Calculated properties

crystal, space group, system, method, remark, result
scandium trialuminide, "Pm-3m, No. 221", "L1₂, sheared along [1-10] on (110), normal and other shear stresses relaxed", RPBE, the same calculation in r2SCAN missed its lab check, theoretical shear strength at the first true-stress peak 8.53 GPa
gaseous W(C5H4tBu)2H2, -, "from the crystalline phase in P-1 with Z_prim = 2, hypothetical structure borrowing the Mo analogue's packing", rev-vdW-DF2, -, lowest harmonic frequency ω_min 30 cm-1
amorphous In-Zn-O with In:Zn = 2:1, -, "O atom (bonded to 3 In at 2.05 to 2.09 Å), quenched, defect-free, sample ID 7", r2SCAN with semicore states, such values missed their lab check; a learned potential made the glass, nuclear quadrupole coupling constant C_Q of ¹⁷O 2.99 MHz
alpha-Al2O3, R-3c, "Tc on Al's site, charge +1, spin 3/2, about C3 symmetry, nucleus: Al with 6 O at 1.82 to 2.05 Å, 2.72 Å from the atom with the most spin", DD-PBE0 on HSE06 geometries, the isotropic part lacks core polarization, ²⁷Al isotropic hyperfine coupling constant 0.09 MHz; ²⁷Al dipolar hyperfine coupling b (A∥ = a_iso + 2b) 0.76 MHz
"Al(C2H5)3 adsorbed on the Al/Cu-terminated (001) surface of η2-CuAl, indexed with b < c < a", -, -, detailed balance with unit sticking on optB88-vdW//rev-vdW-DF2, "the same calculation in rev-vdW-DF2 missed its lab check on binding energies; some starts fell apart, so it may be short-lived", log10 of the rate constant for desorption in s⁻¹ at 200 °C 2.7; log10 of the rate constant for desorption in s⁻¹ at 300 °C 5.4; log10 of the rate constant for desorption in s⁻¹ at 400 °C 7.3
macedonite (lead titanium oxide), -, palladium on the lead site, r2SCAN with HSE06 band edges, a further charge may be stable, highest stable defect charge state 1 e; lowest thermodynamically stable charge state -2 e
amorphous In-Ga oxide (In:Ga = 1:1), -, "O atom (bonded to 1 In and 2 Ga; 2.83 Å from the defect) at an O vacancy holding two H (charge +2; as one H on metal and a hydroxyl; the missing O was bonded to 2 In and 2 Ga; nearest metals Ga at 2.0 Å, In at 2.3 Å, Ga at 2.3 Å, In at 3.0 Å and In at 3.3 Å)", r²SCAN, such values missed their lab check; a learned potential made the glass, nuclear quadrupole coupling constant C_Q of ¹⁷O 4.73 MHz; quadrupole asymmetry parameter η 0.47
bare TiSi2 (001) substrate (C54 phase), -, "C atom (in C6MoO5; bonded to Mo, and to 2 Si and 2 Ti of the surface) of reacted Mo(CO)6 (split into C6MoO5 (on Si and Ti) and O (on Si and Ti)), at a coverage of 0.64/nm²", RPBE ΔSCF on r2SCAN+rVV10 geometries, "its lab check passed, but had no case like this; the thin slab distorts; the surface is metastable, as it has a lower form; other products may be lower", "C 1s binding energy (referenced to the Fermi level, calibrated to one measured line) 282.88 eV"
4H-silicon carbide, "P6_3mc, No. 186", "complex formed by magnesium on the silicon site and a carbon vacancy, 4H polytype, charge 0, Cs symmetry, local vibrational mode: the highest of 3, mostly of atoms other than the defect's Mg, in a phonon gap", PBEsol at r2SCAN's lattice, "its lab check passed, but had no case like this", harmonic frequency 683 cm-1
"W(110) + 0.5 ML O (2×1, 3-fold hollow) + 7.1 F(ads) per nm²", -, surface unit cell of 1.13 nm², r2SCAN+rVV10, "a rebuilt layer, which a real surface needn't reach; from a provisional projection", "F-W ICOHP (avg.), added F attached to 2 W -2.88 eV; ICOBI bond index of the F–W bonds, averaged over added F with W coordination number 2 0.31"
SiH2OH* → SiH2* + OH* on Si-terminated Mo5Si3(110), -, -, optB88-vdW//rev-vdW-DF2, the same calculation in rev-vdW-DF2 missed its lab check, activation energy from the adsorbed reactant 0.85 eV
vacuum-separated ZrO2 (101) slab containing 6 cation planes and constructed from the tetragonal structure (space group P42/nmc), -, "indexed on a 3.6 × 3.6 × 5.2 Å cell, with 2 H2O taken up on each face, doped with 2 Y for Zr and 1 O vacancy per 45 Å² cell, dopants in the outermost cation layer", r2SCAN on r2SCAN+rVV10 geometries, not checked against measurements, energy to dissolve bixbyite Y2O3 in the host and precipitate monoclinic ZrO2 -0.609 eV per Y
"Sn-doped BAs (F-43m, 3.12% of B sites substituted, 1.1×10²¹ cm⁻³)", -, "periodically repeated neutral dopants, lattice constants fixed at the undoped r2SCAN values, no SOC", r²SCAN, the same calculation in HSE06 missed its lab check, "m*e,opt of the undoped host in the RBA at matched carrier density 0.373 mₑ; unscreened ħω_p (undoped host, rigid bands, same electron concentration) 2.06 eV"
the gas-phase dissociative electron attachment e⁻ + Cr(CO)4(NH3) → Cr(CO)3(NH3)⁻ + CO, -, -, PBE0-D3(BJ)//ωB97X-D3(BJ), not checked against measurements; the double hybrid and the other functionals disagree, 0 K thermochemical threshold energy 0.88 eV
otherwise H-terminated Si(110), -, "band of the bend of SiH bonded to three Si (4 modes per cell) beside the reacting site before the step PH3(g) → PH2* + H* (at two bonded surface atoms (bare Ge and bare Ge)), 1.3 nm² supercell", r2SCAN+rVV10, -, intensity-weighted average harmonic wavenumber 626 cm-1; ν̃_harm with H replaced by ²H 468 cm-1
gallium(III) phosphide, -, "complex formed by tellurium on the phosphorus site and a hydrogen interstitial defect, charge +1, spin 1/2, about Cs symmetry, nucleus: Te with 4 Ga at 2.62 to 2.66 Å and 1 H at 2.64 Å, part of the defect, 5.98 Å from the atom with the most spin", HSE, this charge is never the stable one, net unpaired spin inside the atomic Voronoi polyhedron 0.005 electrons; p-projected spin magnetization within the atom's PAW sphere -0.001 electrons; d-orbital spin population in the atom's PAW sphere 0.004 electrons
amorphous In-Ga-Zn-O (In:Ga:Zn = 5:1:6), -, "Zn atom (bonded to 4 O at 1.90 to 2.12 Å), quenched, defect-free, sample ID 6", r2SCAN with semicore states, such values missed their lab check; a learned potential made the glass, ⁶⁷Zn quadrupolar coupling constant C_Q 28.7 MHz
isolated C atom on free-standing pristine single-layer 1H-WS2, -, -, r2SCAN+rVV10, "r2SCAN+rVV10 missed the one such barrier measured; the top is a crossing of two spin states, not a saddle; a lower state that displaces an atom of the sheet isn't counted", permeation barrier from the most stable adsorption site 1.82 eV
F occupying the oxygen site in amorphous 5:1:3 In-Ga-Zn oxide, -, "originally fourfold-coordinated O site, 1.99 Å to Zn, 2.08 Å to In, 2.12 Å to Zn, 2.19 Å to In", HSE, a learned potential made the glass; not checked against measurements; one site in one model; one of its charges may have a lower form; may include the glass's own relaxation; in a larger cell the conduction band may take its electrons, (1+/1-) transition level below the conduction band -0.89 eV
bare InP(110), -, "surface P atom (bonded to H and 3 In; 0.3 Å below the adsorbate-free surface's top heavy atom) beside the adsorbed product of the step N2H4 → NHNH2* + H* (N2H4 dissociates at a bond to H), coverage 0.68 per nm²", PBEsol ΔSCF on r2SCAN+rVV10 geometries, "its lab check passed, but had no case like this; the product may have lower forms", BE(P 2p3/2) relative to E_vac of the surface prior to adsorption (single-line experimental calibration) 134.23 eV; P 2p3/2 chemical shift referenced to the substrate's own P 2p3/2 line 0.73 eV
cadmium telluride, -, "complex formed by fluorine on the tellurium site and a cadmium vacancy, charge +1, atom: F with 2 Cd at 2.20 Å, part of the defect", PBEsol ΔSCF on r2SCAN geometries, "such values missed their lab check, which had only other elements", F 1s XPS chemical shift vs. F on the Te site (q = +1) -0.05 eV
PbZr0.5Ti0.5O3(001) thin-film capacitor (polar tetragonal P4mm phase) with Ir-terminated IrAl(001) electrodes at zero bias (short circuit), -, "17 cation planes thick, ending in PbO, ordered alloy, CsCl-type IrAl strained to fit the film, abrupt single-domain model", r2SCAN+rVV10, this method missed its lab check; the electrode is strained by up to 5.7%; includes any change in the interface's bonding, ferroelectric modulation of the electron barrier height (polarisation away from minus towards the electrode) -0.18 eV; λ_eff -0.009 angstrom
a single Pt adatom on monolayer WS2 under 1.5% of biaxial tension, -, -, r2SCAN+rVV10, this method missed its lab check on barriers, "Ed (hopping, easiest direction) 0.643 eV"
gaseous La(OEt)3, -, name: triethoxolanthanum, r2SCAN-D4//ωB97X-D3(BJ), not checked against measurements, ionization energy without geometry relaxation 7.95 eV; adiabatic ionisation energy 7.79 eV; vertical electron affinity 0.43 eV; electron affinity E(optimized neutral) − E(optimized anion) 0.51 eV; vertical electron detachment energy of the anion 0.61 eV